Relaxed structures from a DFT study of an N vacancy near the interface of Si3N4 on the polar faces of Al0.25Ga0.75N

They can include metastable forms and reference structures, such as a clean host or a free molecule. Learned potentials proposed many of the starting structures, and made any amorphous part.

A periodic cell (Al40Ga110H42N291Si100, net moment 1 μB), relaxed in HSE06:
583
Lattice="11.0371 11.4701 0 -11.9201 11.4701 0 -0.3003 -0.2072 23.7841" pbc="T T T"
H -4.208 10.334 0.024
H 7.295 10.328 0.012
N -1.275 1.216 0.479
N 0.045 6.641 0.532
N -1.713 12.685 0.467
N -0.394 18.108 0.531
N -2.303 4.424 0.683
N -2.737 15.899 0.658
N 0.758 3.536 0.842
N 2.129 8.907 0.843
N -0.911 9.69 0.825
N -7.156 11.097 0.789
N 4.315 11.08 0.761
N -4.918 13.462 0.798
N 6.556 13.46 0.799
N -8.073 14.205 0.833
N 3.396 14.19 0.826
N 0.317 15 0.829
N -5.818 16.51 0.751
N 5.653 16.506 0.768
N 1.691 20.383 0.85
N -1.347 21.164 0.826
N -3.17 7.382 0.921
N 5.251 8.05 0.909
N -6.23 8.053 0.918
N -3.605 18.856 0.906
N 3.106 5.816 0.957
N -4.002 10.432 1.007
N 7.478 10.43 0.998
N -10.275 11.9 0.954
N 1.201 11.892 0.952
N 2.664 17.285 0.958
Ga -3.166 13.982 1.235
Ga -1.334 7.867 1.335
Al -2.222 10.979 1.314
Al 9.257 10.978 1.318
Ga 8.303 13.983 1.252
Ga -1.771 19.34 1.33
Al 0.413 1.691 1.361
Ga -0.524 4.883 1.398
Ga -3.643 5.585 1.449
Al 4.77 6.277 1.449
Ga 1.793 7.059 1.374
Al -10.632 10.203 1.425
Al 0.843 10.196 1.421
Ga -5.367 11.76 1.439
Ga 6.103 11.753 1.421
Ga -8.549 12.381 1.438
Ga 2.928 12.369 1.429
Al -0.028 13.156 1.352
Ga -6.219 14.676 1.396
Ga 5.249 14.669 1.397
Ga -0.96 16.35 1.388
Ga -4.076 17.058 1.434
Ga 1.355 18.531 1.375
Ga 2.586 4.107 1.462
Ga -4.485 8.642 1.547
Ga 6.994 8.641 1.538
Ga -7.57 9.343 1.5
Ga 3.906 9.337 1.491
Ga 2.145 15.572 1.453
Al 4.326 17.748 1.456
N -2.248 10.943 3.232
N 9.23 10.943 3.233
N -3.123 13.994 3.245
N 0.361 1.762 3.274
N -2.684 2.522 3.255
N -0.513 4.852 3.31
N -1.375 7.845 3.294
N 0.863 10.08 3.327
N -0.08 13.231 3.267
N -0.952 16.323 3.301
N -1.814 19.318 3.289
N 0.424 21.554 3.33
N 2.578 4.06 3.406
N -3.651 5.553 3.37
N -6.65 6.335 3.376
N 4.83 6.334 3.369
N 1.734 7.116 3.369
N 6.953 8.619 3.445
N -7.577 9.329 3.424
N 3.9 9.326 3.416
N -5.387 11.683 3.38
N 6.089 11.68 3.366
N -8.423 12.433 3.384
N 3.056 12.429 3.376
N -6.253 14.799 3.353
N 5.223 14.796 3.355
N 2.137 15.53 3.4
N -4.089 17.025 3.358
N 1.295 18.589 3.37
N -4.527 8.619 3.455
Ga -1.379 1.247 3.944
Al 3.044 5.834 3.92
Ga -0.93 9.651 3.931
Ga -10.23 11.924 3.921
Ga 1.25 11.921 3.912
Ga -1.818 12.717 3.937
Ga -4.916 13.492 3.929
Ga 6.558 13.487 3.93
Ga -2.713 15.763 3.945
Al 2.603 17.304 3.92
Ga -1.37 21.124 3.93
Ga 0.805 3.526 3.968
Ga -2.274 4.292 3.956
Ga -0.032 6.612 3.995
Ga -3.146 7.346 3.983
Al -6.26 8.084 4.018
Al 5.219 8.084 4.01
Al 2.141 8.857 3.995
Ga -4.02 10.439 3.974
Ga 7.456 10.44 3.968
Ga 4.348 11.148 4.032
Ga -7.131 11.15 4.038
Ga -8.013 14.232 3.989
Ga 3.465 14.228 3.986
Ga 0.365 14.995 3.96
Al -5.827 16.532 3.97
Al 5.649 16.529 3.978
Ga -0.472 18.083 3.99
Ga -3.585 18.819 3.975
Al 1.7 20.33 3.999
N 2.998 5.843 5.846
N 2.559 17.314 5.848
N -1.382 1.227 5.894
N 0.773 3.543 5.921
N -2.227 4.298 5.904
N -0.033 6.557 5.944
N -3.144 7.358 5.918
N -6.286 8.129 5.897
N 5.193 8.13 5.888
N -9.315 8.853 5.9
N 2.164 8.851 5.895
N -0.944 9.649 5.881
N -4.055 10.453 5.924
N 7.423 10.456 5.917
N -10.227 11.931 5.893
N 1.254 11.93 5.885
N -1.823 12.696 5.888
N -4.932 13.428 5.899
N 6.548 13.428 5.901
N -8.025 14.221 5.929
N 3.456 14.22 5.926
N 0.334 15.014 5.913
N -2.667 15.77 5.895
N -5.812 16.513 5.854
N 5.666 16.512 5.862
N -0.472 18.03 5.94
N -3.584 18.832 5.91
N -1.385 21.123 5.879
N -7.11 11.129 5.988
N 4.37 11.13 5.981
Ga -2.716 2.495 6.521
Ga 2.567 4.051 6.522
Al -0.498 4.799 6.528
Ga -3.605 5.554 6.505
Ga -6.703 6.318 6.518
Ga 4.772 6.32 6.51
Al 1.72 7.093 6.491
Ga -1.367 7.872 6.538
Ga -4.503 8.642 6.511
Ga 6.975 8.647 6.504
Al -7.585 9.363 6.527
Al 3.894 9.365 6.519
Ga 0.831 10.145 6.544
Ga -2.267 10.915 6.544
Ga 9.21 10.917 6.547
Al -5.372 11.682 6.532
Al 6.107 11.683 6.534
Ga -0.056 13.206 6.55
Ga -3.157 13.967 6.508
Ga -6.252 14.728 6.53
Ga 5.228 14.726 6.537
Ga 2.13 15.52 6.518
Al -0.936 16.271 6.518
Ga -4.047 17.028 6.491
Al 1.282 18.564 6.491
Ga -1.807 19.347 6.533
Ga 0.382 1.736 6.563
Ga -10.65 10.146 6.551
Ga -8.469 12.434 6.565
Ga 3.012 12.434 6.561
N -0.492 4.783 8.423
N -3.653 5.545 8.44
N 1.72 7.09 8.38
N 6.941 8.625 8.445
N -7.561 9.323 8.418
N 3.917 9.326 8.407
N -5.386 11.679 8.436
N 6.093 11.684 8.435
N -3.167 13.963 8.448
N -0.931 16.255 8.413
N -4.098 17.017 8.426
N 1.285 18.563 8.382
N 0.412 1.692 8.531
N -2.722 2.493 8.461
N 2.606 4.001 8.482
N -6.651 6.31 8.477
N 4.82 6.309 8.467
N -1.378 7.903 8.48
N -4.536 8.619 8.455
N -10.64 10.185 8.523
N 0.84 10.184 8.514
N -2.271 10.907 8.495
N 9.206 10.911 8.492
N -8.501 12.464 8.526
N 2.978 12.467 8.52
N -0.029 13.165 8.518
N -6.294 14.746 8.486
N 5.19 14.748 8.494
N 2.17 15.472 8.476
N -1.818 19.381 8.473
Ga -2.283 4.298 9.042
Ga -0.044 6.593 9.031
Ga -3.169 7.349 9.026
Al -6.26 8.083 9.035
Al 5.215 8.085 9.019
Ga -2.725 15.771 9.015
Al -5.821 16.497 9.041
Ga -0.484 18.07 9.016
Ga -3.612 18.827 9.005
Ga -1.395 1.222 9.131
Ga 0.836 3.506 9.134
Al -5.373 5.025 9.059
Ga 3.015 5.809 9.087
Ga -9.332 8.856 9.114
Ga 2.15 8.852 9.105
Ga -4.055 10.401 9.088
Ga 7.426 10.41 9.099
Ga -7.171 11.128 9.065
Ga 4.31 11.13 9.065
Ga -1.834 12.698 9.104
Ga -4.944 13.462 9.087
Ga 6.54 13.462 9.104
Al -8.029 14.221 9.1
Al 3.456 14.221 9.104
Ga 0.404 14.978 9.121
Ga 2.581 17.277 9.086
Ga -0.923 9.685 9.191
Al -10.208 11.915 9.169
Al 1.271 11.917 9.158
Ga -1.373 21.169 9.206
N -3.145 7.365 10.935
N -6.276 8.077 10.924
N 5.194 8.072 10.904
N -2.733 15.765 10.937
N -5.805 16.458 10.934
N -0.465 18.101 10.939
N -3.588 18.839 10.912
N -2.289 4.296 10.965
N -5.354 4.99 10.954
N 2.953 5.83 11.034
N -0.027 6.627 10.955
N -7.218 11.037 11.005
N 4.256 11.04 11
N -1.858 12.753 11.049
N -8.027 14.222 10.999
N 3.459 14.225 11.002
N 2.524 17.3 11.032
N -1.408 1.277 11.065
N 0.811 3.482 11.129
N -9.313 8.805 11.09
N 2.167 8.798 11.073
N -4.055 10.399 11.054
N 7.422 10.404 11.051
N -10.237 11.903 11.093
N 1.229 11.91 11.073
N -4.891 13.438 11.058
N 6.596 13.443 11.073
N 0.379 14.956 11.116
N -0.931 9.741 11.211
N -1.382 21.222 11.22
Ga -0.518 4.849 11.539
Ga 4.771 6.262 11.546
Ga 6.967 8.593 11.538
Ga -0.957 16.318 11.495
Al -2.685 2.554 11.604
Ga -3.619 5.599 11.599
Ga -6.699 6.26 11.563
Ga -1.389 7.886 11.61
Ga -4.502 8.582 11.573
Al -7.561 9.257 11.604
Al 3.917 9.26 11.591
Ga -5.462 11.626 11.595
Ga 6.017 11.63 11.611
Al -0.091 13.168 11.638
Al -3.143 14.033 11.568
Ga -6.261 14.687 11.62
Ga 5.225 14.684 11.637
Ga -4.069 17.073 11.55
Ga -1.832 19.368 11.579
Al 0.348 1.691 11.654
Al 1.66 7.064 11.675
Ga -8.454 12.424 11.7
Ga 3.018 12.423 11.707
Al 1.227 18.527 11.658
Ga 2.59 4.045 11.774
Ga -2.353 11.015 11.752
Ga 2.165 15.516 11.781
Ga -10.57 10.105 11.875
Ga 0.934 10.112 11.859
Ga 9.102 11.034 11.873
H 0.291 1.472 13.234
H -0.206 12.983 13.22
H -8.222 12.571 13.29
H 3.157 12.568 13.28
N -2.489 2.917 13.406
N 4.987 6.086 13.447
N 6.95 8.249 13.417
N -5.84 11.477 13.428
N 5.602 11.482 13.436
N -2.995 14.395 13.375
N -1.137 16.635 13.419
N -0.679 5.184 13.469
N -3.401 5.739 13.517
N -6.479 6.099 13.463
N 1.379 7.155 13.547
N -1.504 7.795 13.502
N -4.515 8.258 13.461
N 4.042 8.679 13.546
N -3.859 17.211 13.463
N 0.954 18.579 13.526
N -1.943 19.254 13.476
N -7.456 8.683 13.564
N 2.925 4.256 13.652
N 8.535 11.481 13.743
N -6.374 14.591 13.726
N 5.135 14.601 13.745
N 2.513 15.738 13.661
N 1.56 9.834 13.812
N -2.917 11.467 13.821
H -0.47 15.975 13.846
H -0.019 4.511 13.887
H 4.261 9.615 13.926
N -10.008 9.763 13.891
H -5.406 14.845 13.95
Si -2.782 16.014 13.902
Si -3.557 18.853 13.947
Si -2.32 4.534 13.954
Si -3.098 7.387 14.017
Si -6.011 7.609 14.05
Si 5.466 7.599 14.026
H -7.254 9.612 13.964
H 6.107 14.855 13.954
Si -0.225 6.827 14.117
Si -0.659 18.268 14.052
Si -7.398 16.105 14.197
Si 4.114 16.111 14.222
H 0.442 2.572 14.324
Si 2.368 8.35 14.307
H 0.015 14.124 14.311
Si 1.913 19.777 14.324
H -2.175 10.975 14.369
Si 6.978 11.184 14.432
Si -4.542 11.188 14.498
Si -6.339 12.805 14.45
Si 5.211 12.814 14.483
Si 8.44 13.092 14.526
Si -3.095 13.188 14.571
N 0.541 3.329 15.012
N 0.115 14.868 15.012
Si 2.145 3.878 15.115
H 9.748 10.377 15.112
Si 0.899 10.618 15.108
Si 1.74 15.375 15.127
Si -10.67 10.441 15.244
N 6.841 12.84 15.159
N -4.68 12.855 15.151
N 1.09 12.288 15.384
N -0.804 10.668 15.53
N -10.473 12.105 15.517
N -2.263 4.283 15.619
N -2.725 15.79 15.575
N -3.501 19.297 15.65
N 5.674 7.642 15.741
N -3.032 7.852 15.722
N -8.612 14.16 15.698
N 2.933 14.222 15.72
N -1.366 21.986 15.72
N -1.375 1.762 15.812
N -5.817 7.667 15.763
N -4.92 10.178 15.798
N 6.586 10.175 15.757
N -7.292 11.923 15.773
N 4.228 11.956 15.79
N -1.824 13.322 15.764
N -0.819 18.209 15.799
N -0.4 6.784 15.869
N -7.258 16.267 15.927
Si -0.865 3.396 16.037
N -8.692 8.044 16.017
N 2.794 8.055 16
Si -1.309 14.945 16.015
N 4.27 16.311 15.956
Si -0.537 12.295 16.131
Si 2.592 12.659 16.15
H -2.394 5.076 16.229
N 1.923 5.238 16.237
Si -8.942 12.602 16.165
H -2.908 16.586 16.166
Si -0.147 0.715 16.297
Si -4.461 8.59 16.296
Si 7.015 8.594 16.263
N 1.518 16.726 16.258
Si -2.105 19.049 16.59
Si -1.68 7.587 16.748
Si 4.359 7.928 16.731
N 1.284 10.039 16.749
Si -7.133 7.95 16.752
Si -6.24 10.865 16.789
Si 5.289 10.867 16.761
Si -7.432 14.781 16.816
Si 4.103 14.819 16.849
N -10.381 9.81 16.854
H -5.534 13.517 16.911
H 5.984 13.531 16.91
Si 3.418 5.381 17.039
Si 0.472 5.737 17
Si 0.065 17.238 16.985
Si -0.368 10.214 17.148
Si 3.01 16.871 17.061
Si 2.511 9.174 17.436
N -7.296 9.59 17.402
N 4.252 9.575 17.367
N -0.862 15.729 17.449
N -0.416 4.195 17.469
Si -9.023 9.122 17.512
Si -0.95 21.399 17.485
N -6.264 13.819 17.562
N 5.268 13.838 17.578
H -4.671 6.069 17.707
H -5.083 17.575 17.677
N -1.184 8.927 17.782
N -9.349 12.803 17.816
N 2.152 12.843 17.795
N -2.076 6.438 17.948
N 4.042 6.693 17.928
N -0.59 11.803 17.857
N -2.492 18.035 17.908
N -0.167 0.239 17.962
N 3.472 3.993 18.042
N -4.416 8.781 18.012
N 7.122 8.785 17.984
N -5.097 11.595 18.034
N 6.441 11.593 18.03
N 3.595 18.194 17.962
N 3.068 15.487 18.069
H -9.916 12.08 18.233
H 1.597 12.106 18.2
N 0.604 6.745 18.431
H 8.357 13.61 18.438
N 0.178 18.331 18.377
H -3.18 13.67 18.581
Si -3.953 17.532 18.62
Si -3.548 6.01 18.657
Si -4.119 10.374 18.732
Si 7.401 10.366 18.736
Si -9.247 14.195 18.803
Si 2.228 14.219 18.799
Si -1.42 3.908 18.909
Si -1.832 15.404 18.897
N -1.833 2.224 18.994
Si -6.025 12.768 19.005
Si 5.5 12.758 18.997
N -2.25 13.723 18.984
N -3.124 4.447 19.206
Si -0.906 6.525 19.228
N 2.114 8.851 19.174
N -3.535 15.963 19.161
Si -1.316 18.076 19.176
Si -1.123 0.719 19.339
N -9.414 8.888 19.284
N -2.506 10.694 19.346
Si -1.555 12.18 19.271
N 8.997 10.683 19.432
Si -1.371 9.314 19.481
Si 4.277 6.294 19.647
Si -4.981 8.138 19.578
Si 6.521 8.145 19.551
Si 3.829 17.766 19.677
Si -1.634 20.933 19.709
N 1.318 3.039 19.841
Si 1.606 7.272 19.773
N -6.928 11.417 19.836
N 4.552 11.433 19.796
N 0.836 14.52 19.811
Si 1.155 18.757 19.822
N -0.54 4.988 19.933
N -0.957 16.535 19.885
N -8.073 13.777 19.965
N 3.34 13.796 20.011
N -6.483 16.404 20.002
N 4.978 16.396 20.033
N 2.571 5.872 20.118
N -3.979 6.879 20.108
N -6.588 7.944 20.134
N 4.913 7.936 20.089
N 2.107 17.339 20.109
N -4.369 18.377 20.082
N -1.962 19.34 20.12
N -1.578 7.789 20.165
N -4.831 9.765 20.181
N 6.649 9.767 20.161
N -5.495 13.994 20.191
N 5.948 13.972 20.219
Si -4.374 4.069 20.299
Si -4.797 15.573 20.258
N -0.021 9.903 20.424
Si 1.726 10.073 20.411
N -9.764 11.807 20.388
N 1.705 11.798 20.354
Si 1.135 4.673 20.469
Si 0.686 16.148 20.461
Si 4.798 9.761 20.634
Si -9.726 10.089 20.568
Si 3.338 12.22 20.646
Si -7.001 14.864 20.596
Si 4.448 14.855 20.612
Si -6.671 9.764 20.682
Si -8.129 12.231 20.666
Si 1.144 1.621 20.927
H -0.375 10.717 20.941
Si 0.693 13.081 20.898
N -0.41 21.376 20.884
N -0.483 0.975 21.028
N -0.924 12.416 20.994
Si -2.777 7.391 21.32
H 0.154 8.232 21.336
Si -3.176 18.899 21.288
H -0.714 22.231 21.35
N 0.7 7.373 21.39
N 0.278 18.822 21.426
N 3.158 9.901 21.499
H -0.202 19.726 21.457
N -8.296 9.903 21.589
Si -4.189 10.11 21.773
Si 7.281 10.12 21.756
N -4.127 4.334 22.037
N -3.531 11.766 22.014
N 7.935 11.779 22.02
N -4.558 15.827 22.004
N 0.782 4.845 22.182
N -1.929 6.045 22.213
N -3.255 8.761 22.178
N 8.249 8.788 22.151
N 5.547 10.162 22.24
N 0.327 16.298 22.17
N -2.355 17.532 22.183
N -5.91 10.179 22.275
H -4.336 12.306 22.346
H 7.126 12.323 22.335
N -7.828 12.438 22.342
N 3.637 12.418 22.326
N -7.395 15.135 22.252
N 4.075 15.125 22.272
Si -1.668 1.286 22.402
N 1.685 2.321 22.409
N -1.364 3.059 22.396
H -6.008 6.15 22.4
H 5.476 6.16 22.382
Si -2.098 12.741 22.371
N 1.233 13.775 22.386
N -1.806 14.521 22.368
Si -0.162 6.253 22.491
Si -0.597 17.713 22.496
Si -2.518 4.424 22.694
Si -2.952 15.901 22.668
Si 4.065 10.836 22.795
Si -7.387 10.862 22.831
Si -6.141 16.241 22.78
Si 5.326 16.229 22.798
Si 0.378 3.37 22.904
Si -8.48 13.909 22.899
Si 2.988 13.889 22.888
Si -0.067 14.822 22.889
H 1.895 8.687 23.607
H -1.263 9.461 23.588
H 1.464 20.166 23.615
H -1.687 20.94 23.587
H -3.523 7.335 23.695
H -6.501 7.895 23.683
H 4.978 7.892 23.674
H -3.955 18.802 23.68
